First-principles data

With r2SCAN+rVV10, we obtain for a shorted MIM capacitor with a wurtzite GaN(0001) dielectric and Mo(110) electrodes (sharp-interface monodomain model, 8 cation planes, Mo (bcc, Im-3m) strained to the film's in-plane cell) (remark: not checked against measurements) an out-of-plane strain at the film center relative to bulk with the same in-plane lattice parameters of -0.1 % and a mean out-of-plane polar cation–anion off-centring in the bulk material of 0.64 Å.

Calculations on a shorted capacitor of wurtzite GaN (0001) between Mo-ended MoN(0001) electrodes (8 cation planes thick, NiAs-type MoN strained to fit the film, single domain) with r2SCAN+rVV10 (remark: not checked against measurements; an interface reacted) yield an out-of-plane strain at the film center relative to bulk with the same in-plane lattice parameters of 0.1 %.

Calculations on a shorted capacitor of tetragonal (P4mm) BaTiO3 (001) between VN(001) electrodes (17 cation planes thick, ending in BaO, rock-salt VN strained to fit the film, abrupt single-domain model) with r2SCAN+rVV10 (remark: not checked against measurements) yield an out-of-plane strain at the film center relative to bulk with the same in-plane lattice parameters of 0.4 % and a mean out-of-plane polar cation–anion off-centring in the bulk material of 0.14 Å.

With r2SCAN+rVV10, we obtain for a (001)-oriented ferroelectric BaTiO3 film (P4mm) sandwiched between short-circuited ruthenium-terminated RuAl(001) electrodes (abrupt interfaces, CsCl-type RuAl strained to match a single-domain, TiO2-terminated film of 17 cation planes) (remark: not checked against measurements; the electrode is strained by up to 5.9%) an out-of-plane strain at the film center relative to bulk with the same in-plane lattice parameters of -0.6 %.